DFT results

CsY2S3 (space group P-3m1) by DFT (r2SCAN) -> magnetic moment per atom 0.0 μB per atom
ZnGa3TiN5 (space group C2221) by DFT (r2SCAN) -> magnetic moment per atom 0.0 μB per atom
nitric acid monohydrate ((H3O)NO3) (space group R3) by r2SCAN+D3 -> magnetic moment per atom 0.0 μB per atom
Cs3Ca2Cl7 (space group I4/mmm) by r2SCAN+rVV10 -> magnetic moment per atom 0.0 μB per atom